Calculated properties

Formula & Symmetry & System & Functional & Density of states within about 0.2 eV of the Fermi energy [states/eV per atom] \\
\hline
orthorhombic HfTiN$_2$ & Pmmn & (0 1 0) surface, film thickness 8.8 Å & rev-vdW-DF2 & 0.430 \\